DFT results

Q: What does rev-vdW-DF2 give for SiH4 adsorbed on the Si-terminated (112) surface of tetragonal WSi2 precovered with Si at 7.2 nm⁻² (surface cell area 1.24 nm²)?
A: The longest Si-H bond length within the adsorbate is 1.50 Å.

Task: estimate the rev-vdW-DF2 result for SiH4 adsorbed on Ni/Si-terminated NiSi(111) precovered with 2.6 PF3 per nm² (1.16 nm² cell).
Answer: longest Si-H bond length within the adsorbate 1.51 Å